hybrid DFT (HSE06) run on CdHgZn2Te4 (Pmm2), Pm order with 62% unlike pairs finished: density = 6.179 g/cm³, mean distance to the nearest neighbour = 2.716 Å
DFT (r2SCAN) run on PbSn2HgS4 (Cmmm, orthorhombic) finished: density = 6.665 g/cm³, mean distance to the nearest neighbour = 2.855 Å, lattice constant a = 8.120 Å, lattice constant b = 11.64 Å, lattice constant c = 4.078 Å, mean distance from the S site to its 6 nearest neighbours = 2.889 Å
DFT (r2SCAN) run on TaV2Ni6Hg3 (Cmmm, orthorhombic) finished: density = 12.20 g/cm³, mean distance to the nearest neighbour = 2.519 Å, lattice constant a = 4.305 Å, lattice constant b = 12.90 Å, lattice constant c = 6.062 Å, mean distance from the Hg site to its 12 nearest neighbours = 2.872 Å
DFT (r2SCAN) run on Ag4La3SbO4S4 (I4mm) finished: density = 6.576 g/cm³, mean distance to the nearest neighbour = 2.450 Å, lattice constant a = 5.667 Å, lattice constant c = 18.27 Å, mean distance from the La site to its 4 nearest neighbours = 2.423 Å
DFT (PBEsol) run on Mg2Co5O7 (Imm2, orthorhombic) finished: density = 4.866 g/cm³, mean distance to the nearest neighbour = 1.912 Å, lattice constant a = 3.198 Å, lattice constant b = 22.22 Å, lattice constant c = 4.372 Å, mean distance from the Co site to its 4 nearest neighbours = 1.942 Å
DFT (r2SCAN) run on Ga2B4N3P3 (P3m1) finished: density = 3.930 g/cm³, mean distance to the nearest neighbour = 1.784 Å, lattice constant a = 2.907 Å, lattice constant c = 18.34 Å, mean distance from the B site to its first shell of neighbours = 1.743 Å
DFT (r2SCAN) run on Ni3Sn2Sb (P4/mmm) finished: density = 9.068 g/cm³, mean distance to the nearest neighbour = 2.718 Å, lattice constant a = 3.185 Å, lattice constant c = 9.666 Å, mean distance from the Ni site to its 12 nearest neighbours = 2.887 Å
DFT (r2SCAN) run on MgHg3Se4 (Amm2, orthorhombic) finished: density = 6.795 g/cm³, mean distance to the nearest neighbour = 2.631 Å